r2SCAN+rVV10 gives the reaction Si2H6(g) → SiH3* + SiH3* (dissociative adsorption; SiH3 goes to the Sb atom and SiH3 to the Ga atom) at two bonded surface atoms (bare Ga and bare Sb) on adsorbate-free GaSb(110) (1.58 nm² surface cell) a Si-Sb bond length of the newly formed bond in the product of 2.56 Å and a Si-Ga bond length of the newly formed bond in the product of 2.40 Å.